{"formula": "(010) ordered AgTe0.5S1.5 surface", "sg": "Cc", "case": "11.4 Å slab", "xc": "HISS+SOC", "ionization potential [eV]": 6.08}
{"formula": "HgZnO2", "sg": "R-3m", "case": "(11-20) surface, 4.8 Å film", "xc": "HSE", "ionization potential [eV]": 6.41}
{"formula": "(010) CaSn2S5 surface", "sg": "P-1", "case": "12.8 Å slab", "xc": "GGA-PBEsol", "ionization potential [eV]": 5.97}
{"formula": "(100) SrLa2S2F4 surface", "sg": "I4/mmm", "case": "4.0 Å slab", "xc": "GGA-PBEsol", "ionization potential [eV]": 5.56}
{"formula": "(010) IrSbS surface", "sg": "Pca2_1", "case": "18.1 Å slab", "xc": "GGA-PBEsol", "ionization potential [eV]": 4.79}
{"formula": "(11-20) LiNbO2 surface", "sg": "R3m", "case": "10.1 Å slab", "xc": "GGA-PBEsol", "ionization potential [eV]": 3.04}
{"formula": "Hf2TiSe6", "case": "two-dimensional crystal", "xc": "TASK", "ionization potential [eV]": 5.86}
{"formula": "ordered Hf0.75Zr0.25S2", "case": "two-dimensional crystal", "xc": "mTASK", "ionization potential [eV]": 6.86}
{"formula": "SrBiO3", "case": "(11-20) film, about 12 Å thick (on the ordered crystal's own axes)", "xc": "r²SCAN", "ionization potential [eV]": 5.23}
{"formula": "(11-20) SrSnTeO6 surface", "sg": "P312", "case": "5.3 Å slab", "xc": "HISS+SOC", "ionization potential [eV]": 7.96}
{"formula": "Hf3ZrTiSe10", "sg": "Cm", "case": "two-dimensional crystal, 2-layer", "xc": "DFT-LDA", "ionization potential [eV]": 5.60}
{"formula": "(11-20) MgCd2Hg2Te5 surface", "sg": "R3m", "case": "6.9 Å slab", "xc": "DFT-LDA", "ionization potential [eV]": 5.29}
{"formula": "Zr3S5Te", "case": "two-dimensional crystal", "xc": "r²SCAN+D3(BJ)", "ionization potential [eV]": 6.24}
{"formula": "SrZnAsF", "case": "(100)-oriented slab, approximately 8 Å thick, with Bi on the outermost As sites", "xc": "GGA-PBEsol", "ionization potential [eV]": 2.83}
{"formula": "(100) Cu2InGaSe2Te2 surface", "sg": "C2", "case": "5.9 Å slab", "xc": "r²SCAN", "ionization potential [eV]": 4.92}
{"formula": "(11-20) LiO surface", "sg": "P-6m2", "case": "9.3 Å slab", "xc": "HSE12", "ionization potential [eV]": 5.25}
{"formula": "SrMg2O3", "sg": "Immm", "case": "(010) surface, 6.2 Å film", "xc": "PBEsol+D3", "ionization potential [eV]": 3.64}
{"formula": "K2Po", "sg": "Fm-3m", "case": "(111) surface, 4.8 Å film", "xc": "HSE12", "ionization potential [eV]": 3.89}
{"formula": "Mg4SeTe3", "sg": "R3m", "case": "(11-20) surface, 6.7 Å film", "xc": "HSE", "ionization potential [eV]": 6.21}
{"formula": "Mo4S5Se2Te", "case": "Sb substituting for Se (site 2 of 2) in a sheet, 1 in 8", "xc": "GGA-PBEsol", "remark": "doubtful", "ionization potential [eV]": 5.11}
{"formula": "(100) RbK2NbO4 surface", "sg": "I-42m", "case": "14.8 Å slab", "xc": "HSE", "ionization potential [eV]": 6.04}
{"formula": "Zn6S5Se", "sg": "P31m", "case": "(10-10) surface, 5.7 Å film", "xc": "r²SCAN", "ionization potential [eV]": 6.36}
{"formula": "(110) Li2CaI4 surface", "sg": "C2/m", "case": "4.3 Å slab", "xc": "DFT-LDA", "ionization potential [eV]": 6.57}
{"formula": "La2NiTiO6", "sg": "P21/c", "case": "(010) surface, 8.3 Å film", "xc": "HSE", "ionization potential [eV]": 6.39}
{"formula": "YFBr2", "case": "neutral V_Br defect in a sheet, 36-atom supercell", "xc": "AM05", "remark": "doubtful", "ionization potential [eV]": 3.54}
{"formula": "MgZrN2", "case": "(001)-oriented slab, ~11 Å slab cut parallel to {11-20} of the hexagonal parent structure, with Cd occupying the outermost Mg sites", "xc": "HSEsol", "ionization potential [eV]": 4.43}
{"formula": "SnGeSeTe", "sg": "Pm", "case": "two-dimensional crystal, number of layers: 1", "xc": "rSCAN", "remark": "doubtful", "ionization potential [eV]": 4.16}
{"formula": "(100) Ruddlesden-Popper Ba2ZrO4 surface", "case": "10.4 Å slab", "xc": "WC", "ionization potential [eV]": 3.34}
{"formula": "(110) MgSnBi2 surface", "sg": "I-42d", "case": "14.2 Å slab", "xc": "HSE", "ionization potential [eV]": 4.67}
{"formula": "(010) NaSnF2Br surface", "sg": "P2_1/m", "case": "4.0 Å slab", "xc": "GGA-PBEsol", "ionization potential [eV]": 6.00}
{"formula": "TiMn2S6", "case": "neutral S vacancy (next to 2 Mn and 1 Ti) in a sheet, 27-atom cell", "xc": "HISS", "remark": "doubtful", "ionization potential [eV]": 6.28}
{"formula": "(010) Cd2HgTe3 surface", "sg": "Cc", "case": "20.7 Å slab", "xc": "HISS", "ionization potential [eV]": 5.85}